According to r2SCAN, BFe6Si2 in P-62m has an energy of the cheapest swap of two unlike atoms of 1.15 eV.

According to r2SCAN, SrGa2As2 in P2/m has an energy of the cheapest swap of two unlike atoms of 1.78 eV.

At the r2SCAN level, Al5Mn3 in I4/mmm shows an energy of the cheapest swap of two unlike atoms of 0.20 eV.

At the r2SCAN+rVV10 level, Ba2GeSe4 in Ama2 shows an energy of the cheapest swap of two unlike atoms of 2.91 eV.